First-principles data

r²SCAN predicts that Ca5Y4Ge10 (Cmmm, No. 65) has a net spin moment of 0.00 μB per atom. r²SCAN gives K3AuO2 (C2/c) a net spin moment of 0.00 μB per atom. r²SCAN gives Sr5Sb2O2 (Pnma, No. 62) a net spin moment of 0.00 μB per atom. r²SCAN gives LiB11C3 (Ima2, No. 46) a net spin moment of 0.00 μB per atom. optB86b-vdW predicts that MoO3-II (P2_1/m, No. 11) has a net spin moment of 0.00 μB per atom. r²SCAN+D4 gives LiSbS2 (C2/m, No. 12) a net spin moment of 0.00 μB per atom. r²SCAN predicts that Co2Pt9 (C2/m, No. 12) has a net spin moment of 0.67 μB per atom. r²SCAN+rVV10 gives ordered Cs0.5Na0.5AlTeS (C2/m, No. 12) a net spin moment of 0.00 μB per atom. r²SCAN predicts that La3Ga3V2O12 (Ia-3d, No. 230) (remark: the magnetic order is undecided) has a net spin moment of 0.00 μB per atom. PBEsol gives NiCu44Ge5 (Pmm2, No. 25) a net spin moment of 0.00 μB per atom. r²SCAN predicts that Ni9Be3Si4 (Pm-3m, No. 221) has a net spin moment of 0.00 μB per atom. r²SCAN+rVV10 gives Rb3Al11O18 (P-3m1, No. 164) a net spin moment of 0.00 μB per atom. r²SCAN+rVV10 gives Pt2TiS6 (P-3m1, No. 164) a net spin moment of 0.00 μB per atom. r²SCAN predicts that MnIrPd (P4/nmm, No. 129) has a net spin moment of 0.00 μB per atom. r²SCAN predicts that α-HgCrO4 has a net spin moment of 0.00 μB per atom. r²SCAN predicts that TlScTeO6 (P321, No. 150) has a net spin moment of 0.00 μB per atom. r²SCAN predicts that Nb3PdPt6Au2 (Cm, No. 8) has a net spin moment of 0.00 μB per atom. optB86b-vdW predicts that RuBr2 (P-3m1, No. 164) has a net spin moment of 0.00 μB per atom. r²SCAN gives LaZn3As3 (C2/m, No. 12) a net spin moment of 0.00 μB per atom. LDA predicts that Mg2AlNbO6 (R3) has a net spin moment of 0.00 μB per atom. HSE06 gives Na6O2Te (Pbam, No. 55) a net spin moment of 0.00 μB per atom. r²SCAN gives NbSbO4 (C2/c, No. 15) a net spin moment of 0.00 μB per atom. r²SCAN+rVV10 predicts that Hg2(HF)(OH)2F2 (P2_1, No. 4) has a net spin moment of 0.00 μB per atom. r²SCAN gives AlV3O6 (R-3) a net spin moment of 0.00 μB per atom.